Calculated properties

rhombohedral AgIn2Te4 (space group R-3m, rhombohedral), no spin by r2SCAN+rVV10 → formation energy -0.25 eV/atom
orthorhombic Zr4BN (space group Imma, orthorhombic) by r2SCAN → formation energy -0.91 eV/atom
monoclinic BaMn2Fe4O11 (space group Cc, monoclinic) by r2SCAN+U → formation energy -1.98 eV/atom
orthorhombic MgZnO2 (space group Pmc21, orthorhombic) by r2SCAN+rVV10 → formation energy -2.28 eV/atom